[r2SCAN+rVV10] Pr:Hf0.5Zr0.5O2 in the antipolar Pbca phase, 6.25 cation% Pr, with compensating V_O on 1.56% of O sites, no applied stress, one SQS realization with cell contents Hf15Zr15Pr2O63: average QTAIM atomic charge of Pr = 2.21 e, average QTAIM atomic charge of Hf = 2.73 e, average QTAIM atomic charge of Zr = 2.68 e, average QTAIM atomic charge of O = -1.36 e